Compound; Functional; Remark; Result
R-3c GaF3(01-12) on Pnma LaBO3(101); r²SCAN+rVV10; -; "W_sep 1.08 J m⁻²; closest atomic contact across the interface 1.87 Å; interface dipole potential step ΔV 2.39 eV"
TiO2(100) [P42/mnm]/Te2SO7(010) junction; r²SCAN+rVV10; -; "W_sep 0.317 J m⁻²; closest atomic contact across the interface 2.21 Å; interface dipole potential step ΔV 1.04 eV"
Fm-3m LaS(100) on P213 PtAl(110); r²SCAN+rVV10; -; "W_sep 2.26 J m⁻²; closest atomic contact across the interface 2.47 Å; ΔΦ (LaS relative to PtAl) -2.78 eV"
hexagonal GaN(11-20)/TiO2(112) [I41/amd] junction; r²SCAN+rVV10; -; "W_sep 1.98 J m⁻²; closest atomic contact across the interface 1.85 Å; interface dipole potential step ΔV -0.856 eV"
ZnSiO3(100)/TiO2(101) [P42/mnm] junction; r²SCAN+rVV10; -; "W_sep 1.34 J m⁻²; closest atomic contact across the interface 1.92 Å; interface dipole potential step ΔV -1.34 eV"
cubic TaN(100)/CaTiO3(001) junction; r²SCAN+rVV10; this method failed a lab check: work of separation; W_sep 1.87 J m⁻²
hexagonal BN(0001)/NiCl2(0001) junction, fit 2; r²SCAN+rVV10; -; "W_sep 0.293 J m⁻²; closest atomic contact across the interface 3.31 Å; interface dipole potential step ΔV -0.0667 eV"
P-3m1 MgBr2(0001) on F-43m InSb(110); r²SCAN+rVV10; -; "W_sep 0.137 J m⁻²; closest atomic contact across the interface 3.66 Å; interface dipole potential step ΔV -0.114 eV"
SrF2(110)/AlInP2(112) [zincblende (110)] junction, fit 2; r²SCAN+rVV10; -; "W_sep 0.976 J m⁻²; closest atomic contact across the interface 1.79 Å; interface dipole potential step ΔV -2.66 eV"
Ta5N6(0001)/HfB2(10-11) junction; r²SCAN+rVV10; -; "W_sep 3.23 J m⁻²; closest atomic contact across the interface 2.18 Å; ΔΦ (Ta5N6 relative to HfB2) -0.386 eV"
P3121 BeF2(10-11) on I4/mmm KrF2(211); r²SCAN+rVV10; -; "W_sep 0.357 J m⁻²; closest atomic contact across the interface 1.63 Å; interface dipole potential step ΔV 1.91 eV"
Pm-3m KMgF3(110) on P31c Si3N4(10-10); r²SCAN+rVV10; -; "W_sep 2.18 J m⁻²; closest atomic contact across the interface 1.63 Å; interface dipole potential step ΔV -1.72 eV"
MgO(100)/hexagonal MoTe2(0001) junction, fit 2; r²SCAN+rVV10; -; "W_sep 0.422 J m⁻²; closest atomic contact across the interface 3.22 Å; interface dipole potential step ΔV -0.121 eV"
CaF2(110)/BaO2(001) junction; r²SCAN+rVV10; -; "W_sep 0.882 J m⁻²; closest atomic contact across the interface 2.28 Å; interface dipole potential step ΔV -0.352 eV"
Cr(110) on YTaO4(010) (M′-fergusonite structure); r²SCAN+rVV10; this method failed a lab check: a work of adhesion's change between two substrates; "W_sep 1.57 J m⁻²; W_adh (upper limit 2 × metal surface energy) 1.57 J m⁻²; angle of contact 120 deg"
rhombohedral Al2O3(0001)/LuN(100) junction; r²SCAN+rVV10; -; "W_sep 2.02 J m⁻²; closest atomic contact across the interface 1.86 Å; interface dipole potential step ΔV -0.891 eV"